First-principles data

formula	space group	case	method	result
ZrCuRbS<sub>3</sub>	Pnma	-	DFT-r2SCAN	density 3.94 g/cm³; energy above competing phases 14 meV/atom; cohesive energy 4.68 eV/atom
Nb2CTeSe	P3m1	no spin	r²SCAN+rVV10	computed least direct gap 0.22 eV